DFT results

formula	system	method	remark	zinc-67 quadrupolar coupling C_Q [MHz]
a-GaZnO (Ga:Zn = 1:5)	Zn atom (bonded to 4 O; 3.90 Å from the defect) at interstitial H (charge -1; as H on metal; nearest metals Zn at 1.7 Å, Zn at 1.7 Å, Ga at 2.9 Å, Zn at 3.2 Å and Zn at 3.2 Å)	LAK on r2SCAN geometries	such values missed their lab check; a learned potential made the glass; usually not the lowest form at this charge	-15.0